formula, symmetry, case, method, remark, result
Fe15Pd, "Pm-3m, no. 221", -, LDA (VWN), -, mean density of states in a window of roughly ±0.4 eV centred on EF 1.006 states/eV per atom; spin polarization near the Fermi level 8.02 %; largest local spin magnetic moment μ_spin 2.460 μ_B
Ca2AsI(11-20) surface, "R-3m, no. 166", 10.8 Å thin film, DFT-HSE06, -, calculated electronic band gap 1.81 eV
Nb6CP2, "C2/m, no. 12", "neutral niobium-site vacancy (V_Nb) (15-fold site), 27-atom cell, chemical potentials of the pure elements", DFT-PBEsol, -, energy of formation 3.18 eV
PuNiC2(010) surface, "Amm2, no. 38", 4.5 Å thin film, DFT-r2SCAN, -, electron work function 3.69 eV
ordered Mg0.25Cd0.75Te, "I-42m, no. 121", -, MN15, -, calculated largest energy gap near the Fermi level 2.655 eV; calculated highest occupied to lowest unoccupied eigenvalue gap 2.655 eV
La3FeAl2O9, P-3m1, "neutral La vacancy (site 1 of 2), 45-atom cell", DFT-PBEsol, -, average outward breathing displacement of the defect's nearest neighbours 0.122 Å; maximum atomic displacement in the host lattice 0.152 Å
CdAg11Al20, I-4m2, -, DFT-PBEsol, -, mean density of states in a window of roughly ±0.4 eV centred on EF 0.368 states/eV per atom
Ta3MoS6Se2, "Imm2, no. 44", "bismuth replacing tantalum (Bi_Ta) (next to 4 S and 2 Se), 1 in every 6 substituted", HISS, "doubtful: the cells may differ in a second way, such as a distortion that only some of them made, so their differences needn't come from the stated change", mean density of states in a window of roughly ±0.4 eV centred on EF 0.311 states/eV per atom
YTi3O6, "R3, no. 146", -, PBEsol+DMFT, -, largest long-lived d-shell local moment in the paramagnetic state 0.496 μ_B; largest instantaneous d-shell moment m_inst 1.392 μ_B; mass enhancement m*/m 1.725
CeCu2Si2(100) surface, "I4/mmm, no. 139", 8.1 Å thin film, r2SCAN+D4, -, electron work function 3.91 eV
Bi3InS6, "Cm, no. 8", "phosphorus replacing sulfur (P_S) (site 3 of 6), 1 in every 18 substituted", DFT-r2SCAN, doubtful: it includes the strain energy of another functional's geometry, substitution energy E_sub 2.01 eV
Sn5Ge4Si3, P3m1, "Pb substituting for Si (next to 3 Ge and 1 Sn), 1 in 9", DFT-PBEsol, -, substitution energy E_sub -0.01 eV
HfFe2Ge(110) surface, "Fm-3m, no. 225", 4.2 Å thin film, LDA+SOC, -, net spin moment 0.28 μB/atom
CdAt2, "P-3m1, no. 164", "two-dimensional crystal, 1L nanosheet", PET-MAD-S 1.6 (machine-learned potential), doubtful: it includes the strain energy of another functional's geometry, E_form -0.70 eV atom⁻¹
YZr2Ga, -, "(110) surface slab, thickness t ≈ 8 Å (ordered-cell indices), Ti substitution at the outermost Zr sites", DFT-PBEsol, -, net spin moment 0.11 μB/atom
MnS2, -, "neutral S vacancy in a sheet, 36-atom cell", DFT (LDA), "doubtful: the moment doesn't fit the electron count, so bands are partly filled on this k-mesh", total spin moment ms of the cell 35.78 μ_B; largest local spin magnetic moment μ_spin 3.212 μ_B
rhombohedral Bi, "R-3m, no. 166", "substitutional yttrium (Y_Bi), 1 in every 32 substituted", r2SCAN+SOC, doubtful, mean density of states in a window of roughly ±0.4 eV centred on EF 0.254 states/eV per atom
Ti6HfCN6, "R3m, no. 160", -, DFT-PBEsol, -, bulk modulus 289 GPa
MgCd3S2Se2, "Amm2, no. 38", "neutral sulfur-site vacancy (V_S) (next to 2 Cd and 2 Mg), periodic cell with 32 atoms", DD-RSH-CAM, -, calculated largest energy gap near the Fermi level 2.647 eV; calculated highest occupied to lowest unoccupied eigenvalue gap 2.647 eV
TiAgCuAl9, "P4mm, no. 99", "neutral silver antisite on the aluminum site (Ag_Al) (next to 8 Al and 4 Ti), periodic cell with 24 atoms", HSEsol, -, mean density of states in a window of roughly ±0.4 eV centred on EF 0.347 states/eV per atom
tetragonal perovskite SrHfO3, -, "silver replacing strontium (Ag_Sr), 1 in every 6 substituted", DFT-r2SCAN, -, total spin moment ms of the cell 1 μ_B; largest local spin magnetic moment μ_spin 0.156 μ_B
HfMnIrRh(110) surface, "F-43m, no. 216", 8.9 Å thin film, MACE-MPA-0 (machine-learned potential), -, surface energy γ 1.77 J m⁻²
Hf3S4SeTe, "Cm, no. 8", "two-dimensional crystal, 1L nanosheet", r2SCAN+D3(BJ), -, IP 5.34 eV
ordered HfS1.5Se0.5, "Pm, no. 6", "two-dimensional crystal, 2 layers thick", r2SCAN+D3(BJ), doubtful: two programs disagree under rVV10, directionally averaged hole effective mass (harmonic mean) 0.242 mₑ